DFT results

When Al on Hf's site next to Sr on Hf's site in HfO2 [Pca21] is calculated with hybrid DFT (HSE06) (remark: the host may rearrange around Al_Hf–Sr_Hf(0)), the metastable donor level (1+/0) above Ev is 0.44 eV and the metastable donor ionization energy (1+/0) is 5.64 eV.